Within DFT (PBE), TiTaCN (space group P4/mmm, No. 123) is found to have a density of states within about 0.2 eV of the Fermi level of 0.355 states/eV per atom, a mean Fermi velocity of 7.739 10⁵ m/s, a shear modulus (Hill average) of 193.8 GPa, a Young's modulus (Hill average) of 478.4 GPa, an elastic constant C11 of 521.8 GPa and an elastic constant C12 of 244.5 GPa.

Al4P3 (space group R-3m, No. 166) was studied in r²SCAN+rVV10 (remark: doubtful: it includes the strain energy of another functional's geometry), where its energy of formation equals -0.31 eV per atom.

Within HSE06 hybrid DFT, ordered Ge0.5Si2.5N4 (space group I-4, No. 82) is found to have a calculated band gap of 5.11 eV.

Within DFT (PBE), Cs2Ni2Cl3I3 (space group Cm, No. 8) (+1% uniaxial strain along [001]) is found to have a net moment of 0.40 μB per atom.